First-principles data

formula & symmetry & case & method & volume [Å³ per atom] \\
\hline
ordered Cd0.5Zn0.5S0.5Se0.5 & P3m1, trigonal & biaxially strained by +3% in the (11-20) plane & MACE-MPA-0 (machine-learned potential) & 25.8 \\